| Formula | Symmetry | Method | Static index of refraction (electronic only) | Optical dielectric constant | n at 589 nm | Optical birefringence (λ → ∞) | Double refraction for 589 nm light | Abbe number |
|---|---|---|---|---|---|---|---|---|
| Mg3SrCl8 | R-3m | r2SCAN+rVV10 shifted to the HSE06 gap | 1.65 | 2.72 | 1.67 | 0.012 | 0.013 | 51 |